At the rev-vdW-DF2 level, the CoSi2(110) slab with one W atom substituted at the Co site 1.9 Å below its Co/Si-terminated surface shows a height of the tungsten atom over the uppermost atoms of the pristine surface of -1.20 Å, a W off-centering distance of 0.74 Å, a nearest-neighbor W–Si distance of 2.47 Å, a net Bader charge of W of -0.07 e and a maximum relaxation distance of any host atom of 0.76 Å.

According to rev-vdW-DF2, the CoAl(110) slab with one W atom substituted at the Al site 2.1 Å below its Al/Co-terminated surface has a height of the tungsten atom over the uppermost atoms of the pristine surface of -2.02 Å, a W off-centering distance of 0.10 Å, a nearest-neighbor W–Co distance of 2.36 Å, a nearest-neighbor W–Al distance of 2.87 Å, a net Bader charge of W of 0.37 e and a maximum relaxation distance of any host atom of 0.08 Å.

According to rev-vdW-DF2, a single tungsten atom substituted into the rhodium lattice 2.2 Å beneath the (111) face has a height of the tungsten atom over the uppermost atoms of the pristine surface of -2.09 Å, a W off-centering distance of 0.07 Å, a nearest-neighbor W–Rh distance of 2.61 Å, a net Bader charge of W of 1.15 e and a maximum relaxation distance of any host atom of 0.04 Å.

At the rev-vdW-DF2 level, W in place of one Pt atom 2.3 Å below the Pt(111) surface shows a height of the tungsten atom over the uppermost atoms of the pristine surface of -2.22 Å, a W off-centering distance of 0.08 Å, a nearest-neighbor W–Pt distance of 2.71 Å, a net Bader charge of W of 1.40 e and a maximum relaxation distance of any host atom of 0.07 Å.

According to rev-vdW-DF2, W in place of one Nb atom 1.2 Å below the Si-terminated NbSi2(10-12) surface has a height of the tungsten atom over the uppermost atoms of the pristine surface of -1.31 Å, a W off-centering distance of 0.13 Å, a nearest-neighbor W–Si distance of 2.52 Å, a net Bader charge of W of 0.14 e and a maximum relaxation distance of any host atom of 0.13 Å.

According to rev-vdW-DF2, a substitutional W atom in the top layer of Mo(110) has a height of the tungsten atom over the uppermost atoms of the pristine surface of -0.01 Å, a W off-centering distance of 0.01 Å, a nearest-neighbor W–Mo distance of 2.64 Å, a net Bader charge of W of -0.16 e and a maximum relaxation distance of any host atom of 0.01 Å.

At the rev-vdW-DF2 level, substitutional W at the Ti site 0.6 Å below the Si/Ti-terminated C54-TiSi2(131) surface (crystal axes a, b, c in order of increasing length) shows a height of the tungsten atom over the uppermost atoms of the pristine surface of -0.74 Å, a W off-centering distance of 0.13 Å, a nearest-neighbor W–Si distance of 2.51 Å, a net Bader charge of W of 0.03 e and a maximum relaxation distance of any host atom of 0.08 Å.